r2SCAN meta-GGA gives Mg on Zr's site next to Mg on Zr's site in monoclinic ZrO2 (space group P21/c) (charge -2) (remark: such values missed their lab check, which had only other elements) a Zr 3d EB(defective) − EB(pristine) in the initial-state picture for an atom 4.0 Å from the defect centre of -0.44 eV and a Zr 3d EB(defective) − EB(pristine) in the initial-state picture for an atom 4.4 Å from the defect centre of -0.38 eV.